monoclinic zirconium(IV) oxide (space group P21/c), complex of a Si-for-Zr substitution and a Ti-for-Zr substitution (Si_Zr–Ti_Zr), charge -1, spin 1/2, about C1 symmetry, nucleus: O with 1 Si at 1.65 Å, 1 Ti at 2.03 Å and 1 Zr at 2.10 Å, 2.03 Å from the atom with the most spin / HSE / principal ¹⁷O hyperfine value (smallest in size) 0.54 MHz / principal ¹⁷O hyperfine value (middle in size) 3.56 MHz / principal ¹⁷O hyperfine value (largest in size) 3.96 MHz / core-polarization part of the isotropic ¹⁷O hyperfine coupling -0.39 MHz
ferroelectric orthorhombic hafnium(IV) oxide, complex of an Al-for-Hf substitution and a N-for-O substitution (Al_Hf–N_O), charge +1, spin 1/2, on the O site with 3 Hf at a mean 2.10 Å, about C1 symmetry, nucleus: O with 1 N at 1.41 Å and 2 Hf at 2.15 to 2.27 Å, 1.41 Å from the atom with the most spin / HSE (remark: the electron may be partly the host's own) / principal ¹⁷O hyperfine value (smallest in size) 9.11 MHz / principal ¹⁷O hyperfine value (middle in size) 12.8 MHz / principal ¹⁷O hyperfine value (largest in size) -45.3 MHz / core-polarization part of the isotropic ¹⁷O hyperfine coupling 12.7 MHz